| Formula | Symmetry | System | Functional | Calculated maximum bandgap in the neighbourhood of the Fermi energy [eV] | Calculated HOMO-LUMO gap [eV] |
|---|---|---|---|---|---|
| Zn3SSeTe | Imm2 | substitutional P on the Se site, 1 out of 5 | r²SCAN | 1.554 | 0.000 |